Computed values

MoWS4 in P-6m2, vanadium atom occupying a W lattice site, 1 in 4
functional: r2SCAN+rVV10
remark: doubtful: it includes the strain energy of another functional's geometry
substitution energy: -0.26 eV

InNiTh in P31m, Mg atom occupying an In lattice site, 1 in 9
functional: DFT-PBEsol
substitution energy: 0.74 eV

AlGaN2 in Pmc21, Fe atom occupying a Ga lattice site, 1 in 8
functional: DFT-PBE
remark: doubtful
substitution energy: 2.00 eV

Ti2HfBa3O9 in Pmm2, Cl atom occupying an O lattice site (site 5 of 6), 1 in 18
functional: DFT-PBEsol
remark: doubtful: it includes the strain energy of another functional's geometry
substitution energy: 4.19 eV